Crystal	Symmetry	Case	Method	Result
SnSi2O6	C222	+2% uniaxial strain along [010], other dimensions held	DFT-LDA	average nearest-neighbor distance 1.639 Å; shortest O–neighbor distance in the first coordination shell 1.601 Å; largest O–ligand distance in the first coordination shell 1.608 Å
AlIn2PAs2	No. 44	+1.5% shear strain between [010] and [001]	r2SCAN meta-GGA	average nearest-neighbor distance 2.480 Å; shortest As–neighbor distance in the first coordination shell 2.442 Å; largest As–ligand distance in the first coordination shell 2.645 Å
Al2S3	Cc	on the lattice of Ga2S3	DFT (PBEsol)	average nearest-neighbor distance 2.226 Å; ⟨d⟩ from the Al site to its 4 NNs 2.271 Å
MoSnTi2S8	No. 12	+5.4% shear strain between [010] and [100]	DFT (PBEsol)	average nearest-neighbor distance 2.409 Å; shortest S–neighbor distance in the first coordination shell 2.388 Å; largest S–ligand distance in the first coordination shell 2.616 Å
BaPd5	P6/mmm	+2.25% shear strain between [11-20] and [1-100]	DFT-LDA	average nearest-neighbor distance 2.730 Å; shortest Pd–neighbor distance in the first coordination shell 2.647 Å; largest Pd–ligand distance in the first coordination shell 2.744 Å
TiHf3Se8	-	2D sheet, +0.5% uniaxial strain in its plane, at right angles to a shortest lattice vector	DFT (PBE)	average nearest-neighbor distance 2.639 Å; thickness t measured between outermost atomic centres 3.189 Å; shortest Hf–neighbor distance in the first coordination shell 2.684 Å; largest Hf–ligand distance in the first coordination shell 2.689 Å; in-plane transverse strain -0.092 %
rammelsbergite (nickel diarsenide)	No. 58	+2.4% biaxial strain in the (001) plane, other dimensions held	DFT (PBEsol)	average nearest-neighbor distance 2.385 Å; shortest Ni–neighbor distance in the first coordination shell 2.385 Å; largest Ni–ligand distance in the first coordination shell 2.407 Å
Co2Hf3Si3	No. 63	+2% biaxial strain in the (001) plane, other dimensions held	DFT (PBE)	average nearest-neighbor distance 2.484 Å; shortest Si–neighbor distance in the first coordination shell 2.304 Å; largest Si–ligand distance in the first coordination shell 3.081 Å
Fe4DyLu	No. 216	+2.4% biaxial strain in the (001) plane, other dimensions held	DFT (PBEsol)	average nearest-neighbor distance 2.653 Å; shortest Dy–neighbor distance in the first coordination shell 2.927 Å; largest Dy–ligand distance in the first coordination shell 3.093 Å
CuLaO2	No. 166	on the lattice of YCuO2	DFT (PBE)	average nearest-neighbor distance 1.903 Å; ⟨d⟩ from the La site to its 6 NNs 2.325 Å
HfPtSi2	Pmmm	on the lattice of TiPtSi2	DFT (PBEsol)	average nearest-neighbor distance 2.599 Å; ⟨d⟩ from the Hf site to its 12 NNs 2.712 Å
AuYO2	P4mm	on the lattice of AuInO2	rev-vdW-DF2	average nearest-neighbor distance 2.268 Å; ⟨d⟩ from the Y site to its 4 NNs 2.230 Å
Nb3TaC2N2	No. 12	+4.5% biaxial strain in the (100) plane, other dimensions held	DFT (PBE)	average nearest-neighbor distance 2.253 Å; shortest Nb–neighbor distance in the first coordination shell 2.236 Å; largest Nb–ligand distance in the first coordination shell 2.367 Å
LaAgI4	No. 26	on the lattice of NaLaI4	DFT-LDA	average nearest-neighbor distance 2.882 Å; ⟨d⟩ from the Ag site to its 7 NNs 3.200 Å
TiWSe4	-	2D sheet	DFT-LDA	average nearest-neighbor distance 2.506 Å; thickness t measured between outermost atomic centres 3.324 Å; a-axis length 3.292 Å; unit-cell edge length b 5.787 Å; ⟨d⟩ from the Ti site to its 6 NNs 2.526 Å
ZnHg3S2Se2	No. 139	on the lattice of Cd3ZnS2Se2	DFT (PBE)	average nearest-neighbor distance 2.647 Å; ⟨d⟩ from the Hg site to its 6 NNs 2.819 Å